Simulation summary

TiNbMo2 (space group No. 225)
functional: PBEsol
density: 8.747 g/cm³
mean distance to the nearest neighbour: 2.737 Å
lattice constant a: 6.322 Å
mean distance from the Ti site to its 8 nearest neighbours: 2.737 Å

2H-AgGaO2
functional: PBEsol
density: 7.284 g/cm³
mean distance to the nearest neighbour: 2.019 Å
lattice constant a: 2.987 Å
lattice constant c: 12.37 Å
mean distance from the Ag site to its 2 nearest neighbours: 2.084 Å

Ag3Sn (space group No. 221)
functional: PBEsol
density: 10.10 g/cm³
mean distance to the nearest neighbour: 2.951 Å
lattice constant a: 4.174 Å
mean distance from the Ag site to its 12 nearest neighbours: 2.951 Å
experiment: Ag3Sn (Cu3Ti type (oP8), Pmmn): density = 9.93 g/cm³

Cs2PbCl6 (space group Fm-3m), -1.2% biaxial strain in the (001) plane
functional: PBEsol
density: 4.080 g/cm³
mean distance to the nearest neighbour: 2.782 Å
shortest distance from Cs to its first shell of neighbours: 3.641 Å
longest distance from Cs to its first shell of neighbours: 3.682 Å
strain normal to the (001) plane: 1.097 %